Calculated properties

MgHgO2 (R-3m) was studied in HSE06 (remark: doubtful: two programs disagree under PBEsol), where its shortest Hg nearest-neighbour distance equals 1.981 Å and its maximum first-shell Hg–neighbour separation r_max equals 1.981 Å.